At the DFT-LDA level, CuGeNS (space group R3m) shows a DOS within ~0.2 eV of E<sub>F</sub> of 0.238 states/eV per atom and an avg. Fermi velocity v<sub>F</sub> of 3.377 10⁵ m/s.
According to HSE, Hf<sub>3</sub>SnSe<sub>7</sub>Te (space group P3m1) (+2.4% (0001) biaxial strain, out-of-plane dimension fixed) has a calculated E<sub>gap</sub> of 0.00 eV.
At the r²SCAN level, MoNi7 (space group P-6m2) (-0.5% biaxial strain in the (0001) plane) shows a calculated E<sub>gap</sub> of 0.00 eV.
According to r²SCAN, BeZrIrAl (space group P-42m) has a volume of 15.2 Å3/atom.
According to GGA-PBEsol, YVNi<sub>4</sub> (space group F-43m) (remark: not the ground state) has a DOS within ~0.2 eV of E<sub>F</sub> of 1.458 states/eV per atom, a near-E<sub>F</sub> spin polarization of 53.40 % and a maximum local spin moment of 1.949 μB.
At the r²SCAN level, Ca<sub>4</sub>TeSF<sub>4</sub> (space group Cmmm) (under uniaxial strain of +2.4% in the [010] direction) shows a volume of 18.4 Å3/atom.
According to r2SCAN+D3(BJ)-ATM, Ir<sub>7</sub>Ge<sub>3</sub>Si (space group P-6m2) has a heat of formation of -0.06 eV atom⁻¹.
According to r²SCAN, a two-dimensional structure of ordered GeSe<sub>0.5</sub>Te<sub>0.5</sub> (in-plane strain: +1.5%, biaxial) (remark: doubtful: it relaxed to a cell whose proportions differ from the given one's by over 8%) has a lowest optical phonon frequency at Γ (imaginary shown as negative) of 66.60 cm⁻¹.